Computed values

1. the Σ17 (530)[001] symmetric tilt grain boundary in diamond-cubic Ge: r2SCAN meta-GGA (remark: not checked against measurements) work of decohesion to relaxed, pristine free surfaces 1.80 J/m2, ideal work of cleavage of the bulk crystal on the GB planes 2.35 J/m2